DFT results

Task: estimate the r2SCAN shifted to the HSE06 gap result for N₂H₉InP₂O₈ (space group Fdd2, No. 43).
Answer: threshold energy for direct absorption of 1 per micrometer 6.62 eV, calculated absorption onset energy minus bandgap 0.64 eV, threshold energy for direct absorption of 10 per micrometer 7.55 eV, α_direct at λ = 589 nm 0.00 per μm and photovoltaic efficiency limit of a 0.5 μm film from direct optical transitions 0.0 %

Task: estimate the r2SCAN+rVV10 shifted to the HSE06 gap result for potassium samarium indium iodide (KSmIn₂I₆) (space group R3, No. 146) (remark: 4f levels left out).
Answer: threshold energy for direct absorption of 1 per micrometer 3.18 eV, calculated absorption onset energy minus bandgap 0.10 eV, threshold energy for direct absorption of 10 per micrometer 3.38 eV, α_direct at λ = 589 nm 0.00 per μm and photovoltaic efficiency limit of a 0.5 μm film from direct optical transitions 2.8 %